Computed values

Sr2Ti2As2OF2 (I4/mmm, no. 139) | r2SCAN+rVV10 | ΔE_f -2.7 eV per atom
Au4Si (I-42m, no. 121) | r²SCAN | ΔE_f 0.0 eV per atom